Calculations on rhombohedral Pt4Cu3 [R3, rhombohedral] (-1.5% uniaxial strain parallel to [1-100]) with WC yield a DOS within ~0.2 eV of EF of 0.815 states/eV per atom.

With vdW-DF, we obtain for tetragonal Mg2Zr2Mn [I4/mmm, tetragonal] a DOS within ~0.2 eV of EF of 0.764 states/eV per atom.

Calculations on orthorhombic HfZr2N [Immm, orthorhombic] with DFT-PBEsol yield a DOS within ~0.2 eV of EF of 0.575 states/eV per atom, a Fermi velocity averaged over the Fermi surface of 3.713 10⁵ m/s, a shear modulus (VRH average) of 55.78 GPa, a Hill Young's modulus EH of 148.6 GPa, a ν (Hill average) of 0.332 and a polycrystalline longitudinal sound velocity of 5.004 km/s.

With DFT-HSE06, we obtain for ScMnGe [P-62m] a DOS within ~0.2 eV of EF of 0.283 states/eV per atom, a spin polarisation near the Fermi level of -63.24 % and a maximum site-projected spin moment of 4.185 μ_B.

Calculations on hexagonal La2AuZnSi2 [P-6m2, hexagonal] with vdW-DF-cx yield a DOS within ~0.2 eV of EF of 0.870 states/eV per atom.

With DFT-r2SCAN, we obtain for ZrTaNb [P3m1] (-3.6% biaxial strain in the (0001) plane) a DOS within ~0.2 eV of EF of 1.194 states/eV per atom, a Fermi velocity averaged over the Fermi surface of 3.218 10⁵ m/s, a total energy per atom referenced to zero strain of 35.27 meV per atom and an average in-plane stress (tensile positive) of -7.740 GPa.

With optB88-vdW, we obtain for tetragonal La3Ni2N3P2 [I4/mmm, tetragonal] a DOS within ~0.2 eV of EF of 0.323 states/eV per atom.

Calculations on tetragonal Hf5WZn2 [I4/mmm, tetragonal] with MS-B86bl yield a DOS within ~0.2 eV of EF of 1.002 states/eV per atom.

With DFT-HSE06, we obtain for orthorhombic Pt5Zn3 [Cmmm, orthorhombic] (+2% uniaxial strain parallel to [001]) a DOS within ~0.2 eV of EF of 0.356 states/eV per atom.

Calculations on Co3CuSn4 [P3m1] with HISS yield a DOS within ~0.2 eV of EF of 0.354 states/eV per atom, a spin polarisation near the Fermi level of -10.82 % and a maximum site-projected spin moment of 2.423 μ_B.

With HISS, we obtain for Zn8AlGa [C2/m] (-1.5% biaxial strain in the (001) plane, other dimensions held) a DOS within ~0.2 eV of EF of 0.229 states/eV per atom and an average in-plane stress (tensile positive) of -3.011 GPa.

With DFT-PBEsol, we obtain for PtNi7 [P-6m2] (+1.5% uniaxial strain along [11-20], other dimensions held) a DOS within ~0.2 eV of EF of 1.930 states/eV per atom, a spin polarisation near the Fermi level of -80.03 %, a maximum site-projected spin moment of 0.722 μ_B, a total energy per atom referenced to zero strain of 2.924 meV per atom and a σ_uniaxial (tensile > 0) of 5.172 GPa.